Computed values

At the PBEsol level, interstitial H at the coincidence interface of tetragonal MoSi2(110) with β-Si3N4(0001) (one solute atom per 0.53 nm², with Si₃N₄ strained 3.1% and 2.8% to fit a 3:1 surface-cell match at 29.9° rotation) (remark: not checked against measurements; an idealized interface, with no sites tried inside the Si3N4) shows a most negative segregation energy from an interstitial site in bulk MoSi₂ (negative if segregation is favoured) of -1.79 eV.